Calculated properties

Within HSE06//r2SCAN+rVV10, the reaction OH(surface) + HF(g) → F(surface) + H2O(g) on (2×1)-reconstructed Ge(100) with OH/H-capped dimers (one of each per dimer, every OH on the same side of the row) after OH→F exchange of 2.3 per nm² (1.28 nm² surface cell) (remark: r2SCAN+rVV10 missed its lab check on metals) is found to have a mean reaction energy (from zero up to this coverage) of -0.29 eV and a mean reaction energy (from 1.6 per nm² up to this coverage) of -0.28 eV. The reaction O(surface) + Cl2(g) → 2 Cl(surface) + 1/2 O2(g) on initially bare Cu2O(111), after replacing 2.4 O per nm² by 2 Cl each (1.24 nm² surface cell) was studied in rev-vdW-DF2//r2SCAN+rVV10 (remark: not checked against measurements; a rebuilt layer, which a real surface needn't reach), where its mean reaction energy (from zero up to this coverage) equals -1.78 eV.